Simulation summary

With PBEsol, we obtain for the (110) surface of TiMnRhCo (F-43m) (4.2 Å film) a density of states within about 0.2 eV of the Fermi level of 0.901 states/eV per atom, a spin polarisation near the Fermi level of -0.21 % and a largest spin moment on one atom of 3.374 μB.
With r2SCAN+rVV10, we obtain for TiNi4 (I4/m, #87) a density of states within about 0.2 eV of the Fermi level of 1.231 states/eV per atom.